Computed values

BaS(100) with a Ta₂N(10-10) overlayer by r2SCAN+rVV10 with HSE06 band edges (remark: this method failed a lab check: a barrier's change between two metals on one substrate) → Schottky barrier height for electrons 0.106 eV, Schottky barrier height for holes 2.96 eV